DFT results

Compound	Symmetry	System	Method	Remark	Result
WMoSe2Te2	P-6m2	neutral Mo on the Te site (MoTe), 24-atom simulation cell, with respect to the elemental phases	rev-vdW-DF2	-	ΔE_f 3.90 eV
ZrSnS2Se2	P2/m	sheet, 3 layers	LDA	doubtful	density of states N(E) averaged over approximately E_F ± 0.2 eV 0.197 states/eV per atom
Rb4HCl3	P4/mmm	-	PBEsol	-	directional harmonic mean hole mass ⟨1/m_h*⟩⁻¹ 1.838 m₀; polycrystalline shear modulus in the Voigt-Reuss-Hill approximation 8.42 GPa; isotropic Young's modulus in the Voigt–Reuss–Hill (VRH) scheme 21.43 GPa; elastic constant C11 26.42 GPa; elastic constant C12 15.92 GPa
CdGeBi2	P-4m2	substitutional Sn impurity at the Bi site (SnBi), x_Sn = 25%	BLYP	-	density of states N(E) averaged over approximately E_F ± 0.4 eV 0.502 states/eV per atom